Task: estimate the PBE0-D3(BJ)//ωB97X-D3(BJ) result for the gas-phase dissociative ionization e⁻ + HfCl4(C2H4) → HfCl3(C2H4) + Cl⁺ + 2 e⁻ (remark: not checked against measurements).
Answer: 0 K thermochemical limit for the reaction 16.97 eV

Q: What does ωB97M-V//ωB97X-D3(BJ) give for the gas-phase dissociative ionization e⁻ + RhClBr → RhBr⁺ + Cl + 2 e⁻ (remark: not checked against measurements)?
A: The 0 K thermochemical limit for the reaction is 11.76 eV.

Task: estimate the ωB97M-V//ωB97X-D3(BJ) result for the gas-phase dissociative ionization e⁻ + Rh(acac)3 → Rh(acac)2⁺ + acac + 2 e⁻ (acac: acetylacetonato) (remark: not checked against measurements; a ground state's spin is unsure).
Answer: 0 K thermochemical limit for the reaction 10.37 eV

Task: estimate the ωB97M-V//ωB97X-D3(BJ) result for the gas-phase dissociative ionization e⁻ + SeMeCl → SeCl + CH3⁺ + 2 e⁻ (remark: not checked against measurements).
Answer: 0 K thermochemical limit for the reaction 12.32 eV

Q: What does B2GP-PLYP-D3(BJ)//ωB97X-D3(BJ) give for the gas-phase dissociative electron attachment e⁻ + Mg(NH2)(NEtMe) → Mg(NEtMe)⁻ + NH2 (remark: not checked against measurements)?
A: The 0 K thermochemical limit for the reaction is 2.53 eV.

Task: estimate the ωB97M-V//ωB97X-D3(BJ) result for the H⁻ + SiBrI$_2$⁺ ion-pair channel of gas-phase SiHBrI$_2$ under electron impact (remark: not checked against measurements).
Answer: 0 K thermochemical limit for the reaction 10.16 eV

Q: What does ωB97M-V//ωB97X-D3(BJ) give for the gas-phase dissociative electron attachment e⁻ + c-C4F7 → c-C4F6⁻ + F (parent molecule: heptafluorocyclobutyl radical) (remark: not checked against measurements)?
A: The 0 K thermochemical limit for the reaction is 1.69 eV.

Task: estimate the CCSD(T)//ωB97X-D3(BJ) result for the loss of Br⁻ from AsFBr on gas-phase electron attachment to leave neutral AsF (remark: not checked against measurements).
Answer: 0 K thermochemical limit for the reaction -0.63 eV